Calculated properties

Calculations on a substitutional carbon impurity at the nitrogen site (C_N) in monoclinic Al7BN8 (Cm) (ordered alloy, Wyckoff position 2a, neighbors: 1 B + 3 Al, mean distance 1.83 Å, optimal growth conditions for incorporation on this site, element-referenced chemical potentials C: 0 eV, N: -2.59 eV) with r2SCAN with HSE06 band edges (remark: the host itself is unstable; the chemical potentials are unsure; an unsure finite-size correction; not checked against measurements) yield a defect formation energy ΔHD,q (q = +3, EF = EV) of -1.20 eV.

Calculations on a substitutional strontium impurity at the titanium site (Sr_Ti) in rutile O2Ti (P42/mnm) (dopant-favourable growth limit, (Δμ_Sr, Δμ_Ti) = (-6.2, -7.76) eV with respect to the elements) with r2SCAN with HSE06 band edges (remark: not converged with the cell's size; not checked against measurements) yield a defect formation energy ΔHD,q (q = 0, EF = EV) of 6.38 eV, a defect formation energy ΔHD,q (q = -2, EF = EV) of 6.76 eV and a defect formation energy with EF halfway between the VBM and CBM of 3.38 eV.

Calculations on a substitutional hafnium impurity at the tungsten site (Hf_W) in 2H-Se2W (dopant-favourable growth limit, (Δμ_Hf, Δμ_W) = (-2.79, 0) eV with respect to the elements) with r2SCAN+rVV10 with HSE06 band edges (remark: a lower state may be missing; the defect may not keep this charge in a larger cell; not checked against measurements) yield a defect formation energy ΔHD,q (q = +1, EF = EV) of 1.97 eV.

Calculations on the nickel interstitial (Ni_i) in monoclinic Al7N8Sc (Cm) (chemically ordered alloy, growth conditions giving the lowest formation energy, Δμ(Ni) = 0 eV with respect to elemental Ni) with r2SCAN with HSE06 band edges (remark: a lower state may be missing; the defect may not keep this charge in a larger cell; an unsure finite-size correction; not checked against measurements) yield a defect formation energy ΔHD,q (q = +4, EF = EV) of -0.70 eV.